First-principles data

Interstitial Mn in 2H-WSe2 (space group P63/mmc) was studied in r2SCAN+rVV10, where its closest manganese–selenium distance, charge state +2 equals 2.56 angstrom, its closest manganese–selenium distance, charge state +1 equals 2.56 angstrom, its closest manganese–selenium distance, charge state 0 equals 2.30 angstrom and its closest manganese–selenium distance, charge state -1 equals 2.29 angstrom.